First-principles data

| Compound | System | Method | Remark | ΔBE(C 1s) vs. C bonded to 3 H and 1 C in Hf(NEtMe)4(g) [eV] |
|---|---|---|---|---|
| α-cristobalite SiO2(101) with 4.9 single silanols per nm² | C atom (in C6H16HfN2; bonded to 3 H and C; one of 2 alike) of the adsorbed product of the step O-H* + O-Hf(NEtMe)3* → (O)2Hf(NEtMe)2* + HNEtMe (earlier: Hf(NEtMe)4 binds at O-H and loses NEtMe as HNEtMe), coverage 0.61 per nm² | HSE06 ΔSCF on r2SCAN+rVV10 geometries | not checked against measurements; the product may have lower forms | 0.04 |